Compound & Symmetry & Case & Method & Remark & Result \\
\hline
Ir₄Cu₃O₁₂ & Im3̄, cubic & V_{Cu} (q = 0), 38-atom cell, from the pure elements & PBEsol & - & formation energy 1.37 eV \\
RuNi2Pt3 & Amm2 & - & r2SCAN & - & density 16.23 g/cm³; mean distance to the nearest neighbour 2.577 Å; lattice constant a 4.385 Å; lattice constant b 2.717 Å; lattice constant c 13.81 Å; mean distance from Ni to its 12 nearest neighbours 2.651 Å \\
Ta₅Pd & P4/mmm, tetragonal & Heᵢ (q = 0), 24-atom cell & mTASK & - & density of states within about 0.4 eV of the Fermi level 0.790 states/eV per atom \\
EuTiO₃Cl & - & (100)-oriented film, about 9 Å thick, with Se for the outermost O & HSE12 & - & net magnetic moment 1.00 μB per atom \\
Ta₂W₃ & - & (001)-oriented film, about 8 Å thick ({100} on the underlying cubic axes), with Nb for the outermost W & HSE06 & - & theoretical band gap 0.00 eV \\
D022 TaAl₃ & - & Zn_{Ta}, 1 in 9 & PET-OMat-S (machine-learned potential) & - & substitution energy 2.06 eV \\
IrSn4 & C2/m & neutral Sn vacancy, 30-atom cell, Ir-rich & vdW-DF2 & doubtful: it includes the strain energy of another functional's geometry & formation energy 0.05 eV \\
NbMo₃S₄Se₄ & Pmm2, orthorhombic & V_{Mo} (q = 0) (site 1 of 3), 24-atom cell & HLE17 & - & density of states within about 0.4 eV of the Fermi level 0.683 states/eV per atom \\
Mg₂Rh & Cmcm, orthorhombic & Oᵢ (q = 0), 36-atom cell, Mg-rich & LDA & doubtful: it includes the strain energy of another functional's geometry & formation energy -3.49 eV \\
HgAl2SnO6 & R-3 & - & r2SCAN & - & mean electron effective mass 0.33 electron masses \\
Na₂UTe₂O₁₀ & C2/m, monoclinic & Naᵢ (q = 0), 30-atom cell, from the pure elements & SevenNet-0 (machine-learned potential) & - & formation energy -2.84 eV \\
RhCo₂ & Fd3̄m, cubic & - & LDA & - & density of states within about 0.4 eV of the Fermi level 1.389 states/eV per atom; largest spin moment on one atom 1.781 μB \\